PET-OMat-S (machine-learned potential) gives vanadium replacing titanium in Ti3AlC (space group Pm-3m) (1 out of 24) an energy of substitution of 0.62 eV. HSE06 predicts that Cu substituting for Pd in Pd2Sn4Sb (space group R-3m) (1 in 8) has an energy of substitution of 1.33 eV. r2SCAN predicts that niobium replacing iridium in CrIr3 (space group Pm-3m) (1 out of 24) has an energy of substitution of -0.17 eV. optB88-vdW predicts that aluminum replacing lead (next to 6 Te) in Pb7S2Te5 (space group P-1) (1 out of 14) (remark: doubtful: it includes the strain energy of another functional's geometry) has an energy of substitution of 0.51 eV. PET-OMat-S (machine-learned potential) predicts that Sb substituting for Sn (site 1 of 7) in CdSn7O8 (space group P4mm) (1 in 14) (remark: doubtful: it includes the strain energy of another functional's geometry) has an energy of substitution of 0.94 eV. r2SCAN+D3(BJ)-ATM+SOC gives Ru substituting for W in hexagonal WC (space group P-6m2) (1 in 18) (remark: doubtful: it includes the strain energy of another functional's geometry) an energy of substitution of 1.27 eV. PBEsol gives manganese replacing magnesium (site 2 of 4) in Mg6CuGa (space group Amm2) (1 out of 24) an energy of substitution of 0.71 eV. PBEsol predicts that zinc replacing indium in CaAu2In (space group P63/mmc) (1 out of 8) has an energy of substitution of 0.24 eV. PBEsol predicts that silver replacing platinum in moncheite (platinum ditelluride) (1 out of 9) has an energy of substitution of 1.25 eV. r2SCAN predicts that manganese replacing molybdenum in TaMoFe4 (space group F-43m) (1 out of 4) has an energy of substitution of -0.73 eV. SevenNet-l3i5 (machine-learned potential) predicts that nickel replacing aluminum in Y3ZnAl2 (space group P4/mmm) (1 out of 8) has an energy of substitution of 0.27 eV. LDA predicts that Sb substituting for Ni in Ni (space group Fm-3m) (1 in 27) (remark: doubtful) has an energy of substitution of -0.29 eV. BEEF-vdW predicts that selenium replacing sulfur (4-fold site) in YCuS2 (space group Pnma) (1 out of 16) (remark: doubtful: it includes the strain energy of another functional's geometry) has an energy of substitution of 0.57 eV. PET-MAD-S 1.6 (machine-learned potential) predicts that zinc replacing aluminum (site 2 of 3) in InGaAl3N5 (space group Cm) (1 out of 9) has an energy of substitution of 3.97 eV. revTPSS predicts that thallium replacing mercury in AgHg2GaSe4 (space group I-42m) (1 out of 8) (remark: doubtful: it includes the strain energy of another functional's geometry) has an energy of substitution of 0.28 eV. LDA gives Hf substituting for Y in YRhZn4 (space group F-43m) (1 in 4) (remark: doubtful: it includes the strain energy of another functional's geometry) an energy of substitution of 1.01 eV. HSE06 predicts that tantalum replacing titanium (3-fold site) in Ti8SiC3 (space group R-3m) (1 out of 16) has an energy of substitution of 0.31 eV. PET-OMat-S (machine-learned potential) predicts that hafnium replacing tellurium (6-fold site) in Te4O9 (space group R-3) (1 out of 16) (remark: doubtful: it includes the strain energy of another functional's geometry) has an energy of substitution of -5.58 eV. LDA predicts that antimony replacing platinum (site 2 of 3) in platinum(II) sulfide (PtS) (space group P42/m) (1 out of 16) (remark: doubtful: it includes the strain energy of another functional's geometry) has an energy of substitution of 1.09 eV. optB88-vdW gives arsenic replacing germanium (5-fold site) in La2ScRh4Ge3 (space group C222) (1 out of 9) (remark: doubtful: it includes the strain energy of another functional's geometry) an energy of substitution of -0.23 eV. LDA gives sulfur replacing nitrogen in Zr4N (space group Pm-3m) (1 out of 8) (remark: doubtful: it includes the strain energy of another functional's geometry) an energy of substitution of 1.11 eV. HSE06 gives cadmium replacing silver in CaAg2Se2 (space group P-3m1) (1 out of 12) (remark: doubtful: the k-mesh, or the interpolation on it, may be too coarse) an energy of substitution of 0.89 eV. r2SCAN+D3(BJ)-ATM gives Na substituting for Cd in CdSiP2 (space group I-42d) (1 in 8) an energy of substitution of 1.08 eV. PBEsol gives scandium replacing niobium in beta-diniobium carbide (1 out of 18) an energy of substitution of 0.54 eV.